Calculated properties

crystal; space group; theory; remark; result
Ti3Ge; No. 82; r²SCAN; the magnetic order is undecided; "highest magnetic moment on any atom 0.39 μB; magnetic polarization J 0.00 T; unsigned degree of spin polarisation at EF 0.00 %; magnetic energy difference ΔE = E_other − EFM (lowest-energy other order) -3 meV per magnetic atom"
TcY6CaSi8O28; No. 1; r²SCAN; the magnetic order is undecided; "highest magnetic moment on any atom 1.76 μB; magnetic polarization J 0.06 T; magnetic energy difference ΔE = E_other − EFM (lowest-energy other order) 0.0 meV per magnetic atom"